Computed values

r2SCAN on HSE06 geometries gives the Sr–Nb complex (SrZr–NbZr) in m-ZrO2 (charge -2, spin 1/2, about C1 symmetry, nucleus: Nb with 7 O at 1.94 to 2.29 Å, part of the defect and with the most spin) (remark: transition-metal guests' couplings missed their lab check; the orbital term is left out, and may be large; in a test radical the isotropic part was over 25% off the all-electron value) a dipolar ⁹³Nb hyperfine coupling T (A∥ = A_iso + 2T) of -86.5 MHz.